DFT results

Task: estimate the PBE+D3(BJ) result for a freestanding sheet of orthorhombic antimony trisulfide (3 monolayers).
Answer: EA 4.2 eV

Task: estimate the PBE+D3(BJ) result for a (110)-oriented surface of chalcopyrite copper aluminum ditelluride (8.5 Å thick film).
Answer: EA 4.1 eV

Task: estimate the PBE result for a (100)-oriented surface of monoclinic GaScO₃ in No. 12 (6.3 Å thick film).
Answer: EA 3.1 eV

Task: estimate the HSE06 result for neutral S on the Se site (S_Se) in a sheet of Mo₃Se₂S₄ (supercell of 36 atoms) (remark: doubtful).
Answer: EA 4.0 eV

Q: What does TPSS give for a freestanding sheet of hafnium disulfide?
A: The EA is 5.1 eV.

Q: What does PBE+D3 give for a (112̄0)-oriented surface of trigonal ordered In₀.₅Ga₀.₅Sb in No. 156 (6.8 Å thick film)?
A: The EA is 4.3 eV.

Q: What does PBE give for a (110)-oriented surface of cubic zinc oxide in No. 216 (8.2 Å thick film)?
A: The EA is 4.7 eV.
As measured, ZnO (P63mc) has an electron affinity of 4.3 eV (quoted as conduction band energy).

Q: What does LDA give for a sheet of 3R-WS2 in R3m (2 layers) (remark: doubtful)?
A: The EA is 4.1 eV.

Task: estimate the PBEsol result for the (001) surface of Co2SbAsSe2 in P21 (11.6 Å film).
Answer: EA 4.6 eV

Q: What does PBE give for a freestanding sheet of monoclinic ordered Hf₀.₅Zr₀.₅Se₃ in No. 6 (1-layer-thick film) (remark: doubtful)?
A: The EA is 5.1 eV.

Q: What does revPBE+D3(BJ) give for a (101̄0) slab of lithium chloride (thickness ≈ 14 Å, I substituted for the outermost Cl)?
A: The EA is 1.7 eV.

Q: What does PW91 give for the (001) surface of rock-salt ScN in Fm-3m (6.7 Å film)?
A: The EA is 3.4 eV.

Task: estimate the PBE+D3 result for a (110)-oriented surface of zinc-blende cadmium oxide (3.6 Å thick film).
Answer: EA 4.6 eV

Q: What does PBE give for a (010)-oriented surface of monoclinic YScIn₂N₄ in No. 8 (6.6 Å thick film)?
A: The EA is 3.7 eV.

Q: What does revPBE give for a (112̄0)-oriented surface of trigonal CdMnTe₂ in No. 164 (8.3 Å thick film)?
A: The EA is 4.8 eV.

Q: What does HSE06@PBE give for the (110) surface of LiF in Fm-3m (10.1 Å film)?
A: The EA is 0.9 eV.
Experimentally, LiF (Fm-3m) has an electron affinity of 1 eV (nanostructure, 15 nm nanocrystalline film on Si(001), not epitaxial, (e).

Q: What does PBEsol give for Cr at the W position (Cr_W) in a sheet of WSSe (with 25% chromium) (remark: doubtful)?
A: The EA is 3.9 eV.

Task: estimate the LDA result for a sheet of InSbSe2Te (remark: doubtful).
Answer: EA 5.3 eV

Q: What does LDA give for a freestanding sheet of monoclinic PbGeS₃ in No. 14 (2 monolayers)?
A: The EA is 4.3 eV.

Task: estimate the PBE result for a (010)-oriented surface of monoclinic K₂BiSbTe₄ in No. 12 (11.2 Å thick film).
Answer: EA 3.2 eV

Task: estimate the HSE03 result for the (11-20) surface of CdZnS2 in R3m (4.0 Å film).
Answer: EA 3.4 eV

Q: What does PBEsol give for a (112̄0)-oriented surface of rhombohedral ordered Sn₀.₂₅Si₀.₂₅Ge₀.₅ in No. 160 (H-capped slab of thickness 8.2 Å)?
A: The EA is 3.5 eV.

Task: estimate the PBEsol result for a (110)-oriented surface of zinc-blende gallium phosphide in No. 216 (11.7 Å thick film).
Answer: EA 4.3 eV
Experiment gives it an electron affinity of 3.45 eV (single crystal, (110) face, cleaved surface, approximate preliminary value, photoemission).

Task: estimate the HSE06 result for neutral Ga on the Se site (Ga_Se) in a sheet of gallium selenide (supercell of 32 atoms) (remark: doubtful).
Answer: EA 4.2 eV